Computed values

[binary-encounter-Bethe (BEB) theory on G0W0 levels//ωB97X-D3(BJ)] gaseous Mg(NH2)(OtBu), name: amido(tert-butoxo)magnesium (remark: not checked against measurements): total EI cross section (70 eV) = 19.6 Å², total EI cross section (100 eV) = 19.0 Å², total EI cross section (200 eV) = 15.0 Å², total EI cross section (500 eV) = 8.76 Å², total EI cross section (1000 eV) = 5.30 Å²
[binary-encounter-Bethe (BEB) theory on G0W0 levels//ωB97X-D3(BJ)] gaseous ZnI, name: zinc monoiodide (remark: not checked against measurements): total EI cross section (70 eV) = 9.13 Å², total EI cross section (100 eV) = 8.49 Å², total EI cross section (200 eV) = 6.58 Å², total EI cross section (500 eV) = 4.00 Å², total EI cross section (1000 eV) = 2.52 Å²
[binary-encounter-Bethe (BEB) theory on G0W0 levels//ωB97X-D3(BJ)] gaseous InMe2(iBu), name: isobutyldimethylindium (remark: not checked against measurements): total EI cross section (70 eV) = 23.5 Å², total EI cross section (100 eV) = 22.7 Å², total EI cross section (200 eV) = 18.0 Å², total EI cross section (500 eV) = 10.6 Å², total EI cross section (1000 eV) = 6.45 Å²
[binary-encounter-Bethe (BEB) theory on G0W0 levels//ωB97X-D3(BJ)] gaseous GaMe2(OPh), name: dimethyl(phenoxo)gallium (remark: not checked against measurements): total EI cross section (70 eV) = 25.4 Å², total EI cross section (100 eV) = 24.8 Å², total EI cross section (200 eV) = 19.9 Å², total EI cross section (500 eV) = 11.9 Å², total EI cross section (1000 eV) = 7.34 Å²